Computed values

crystal & space group & method & result \\
\hline
CaS$_4$SiSr & Ama2, #40 & DFT-r2SCAN & mean Bader basin volume (Sr) 18.9 Å³; mean Bader basin volume (Ca) 14.8 Å³; mean Bader basin volume (Si) 5.6 Å³; mean Bader basin volume (S) 32.8 Å³ \\
CMnSc$_2$Zn & P4/mmm, #123 & DFT-r2SCAN & mean Bader basin volume (Sc) 11.3 Å³; mean Bader basin volume (Mn) 16.0 Å³; mean Bader basin volume (Zn) 26.5 Å³; mean Bader basin volume (C) 14.5 Å³ \\
BaF$_8$Sn$_2$V & P$\bar{1}$, #2 & r²SCAN+U & mean Bader basin volume (Ba) 24.3 Å³; mean Bader basin volume (Sn) 21.6 Å³; mean Bader basin volume (V) 11.0 Å³; mean Bader basin volume (F) 14.6 Å³ \\
LaSTeTl & R$\bar{3}$m, #166 & r²SCAN+rVV10 & mean Bader basin volume (Tl) 35.9 Å³; mean Bader basin volume (La) 22.2 Å³; mean Bader basin volume (Te) 44.2 Å³; mean Bader basin volume (S) 30.2 Å³ \\
RbAgMgSe2 & Cmme & r²SCAN+rVV10 & mean Bader basin volume (Rb) 29.3 Å³; mean Bader basin volume (Ag) 24.9 Å³; mean Bader basin volume (Mg) 6.4 Å³; mean Bader basin volume (Se) 39.5 Å³ \\
GaRhSe$_3$ & Pnma, #62 & r²SCAN+rVV10 & mean Bader basin volume (Ga) 14.7 Å³; mean Bader basin volume (Rh) 15.7 Å³; mean Bader basin volume (Se) 28.6 Å³ \\
Ba$_2$Ir$_3$MnO$_{12}$ & R$\bar{3}$m, #166 & DFT-r2SCAN & mean Bader basin volume (Ba) 26.7 Å³; mean Bader basin volume (Mn) 6.4 Å³; mean Bader basin volume (Ir) 11.1 Å³; mean Bader basin volume (O) 12.5 Å³ \\
Cs$_2$MnO$_7$P$_2$ & Pnma, #62 & r²SCAN+U & mean Bader basin volume (Cs) 36.7 Å³; mean Bader basin volume (Mn) 11.6 Å³; mean Bader basin volume (P) 2.9 Å³; mean Bader basin volume (O) 17.4 Å³ \\
AgAuTi$_2$ & Pmma, #51 & DFT-r2SCAN & mean Bader basin volume (Ti) 13.1 Å³; mean Bader basin volume (Ag) 18.9 Å³; mean Bader basin volume (Au) 22.2 Å³ \\
Pd4Au3In4 & Immm & DFT-r2SCAN & mean Bader basin volume (Pd) 17.6 Å³; mean Bader basin volume (Au) 21.4 Å³; mean Bader basin volume (In) 16.8 Å³ \\
Br$_{12}$CdGe$_5$ & C2/m, #12 & r²SCAN+rVV10 & mean Bader basin volume (Cd) 16.9 Å³; mean Bader basin volume (Ge) 17.5 Å³; mean Bader basin volume (Br) 34.8 Å³ \\
Ag$_3$As$_2$Se$_4$ & C2/c, #15 & DFT-r2SCAN & mean Bader basin volume (Ag) 19.8 Å³; mean Bader basin volume (As) 21.3 Å³; mean Bader basin volume (Se) 26.6 Å³ \\